Crystal	Space group	Case	Functional	Remark	Result
hexagonal MoRu₂Co	P-6m2, hexagonal	(11-20) slab, 4.0-Å-thick slab	WC	doubtful: it includes the strain energy of another functional's geometry	surface energy per unit area 3.06 J m-2
orthorhombic Li₂Tl	Cmcm, orthorhombic	-	r2SCAN+rVV10	-	density of electronic states g(E) within roughly 0.4 eV on either side of the Fermi level 0.274 states/eV per atom
triclinic MgCd₂Se₃	P1, triclinic	N incorporated on the Se sublattice (site 1 of 6), site fraction 1/12	PBEsol	-	energy of substitution 3.18 eV
TiNi2CuAl2	Amm2	-	r²SCAN	-	lattice constant a 2.780 Å; unit-cell edge length b 4.221 Å; c lattice constant 12.93 Å; density ρ 6.189 g/cm³; mean nearest-neighbor separation 2.516 Å; separation of the closest pair of atoms 2.507 Å